## monoclinic HfO2 (space group P21/c), W on Hf's site, net spin 2 μB at charge -2 and 1 μB at charge -3, in a metastable form at charge -3
HSE06 results
remark: one charge is never the lowest (negative U); the same atoms are lower as another defect; one charge would lose its carrier to a band
ΔQ (-2/-3): 3.47 amu^½ Å
largest atomic displacement between the -2 and -3 charge states: 0.23 angstrom